Computed values

Crystal & Space group & Theory & Result \\
\hline
Ba4Au3 & R-3m & r²SCAN & minimum barium–gold bond distance d$_{min}$ 3.39 Å \\
NaS$_2$ & I$\bar{4}$2d & HSE & theoretical minimum direct band gap 3.18 eV; theoretical E$_g$^SOC 3.09 eV \\
CsLiZrSe3 & P21/m & r2SCAN+rVV10 shifted to the HSE06 gap & n(0) 2.47; optical dielectric constant 6.10; 589 nm refractive index 2.99; long-wavelength birefringence 0.278; birefringence Δn at 589 nm 0.944; photon energy at which the direct absorption coefficient reaches 1 μm⁻¹ 2.02 eV \\
LaCo$_3$Si$_7$ & R$\bar{3}$c & r²SCAN & shear modulus 115 GPa; Young's modulus E 275 GPa; Poisson coefficient 0.20; D$_{calc}$ 5.56 g/cc; bulk modulus B 151 GPa; universal elastic anisotropy (A$_U$) 0.09 \\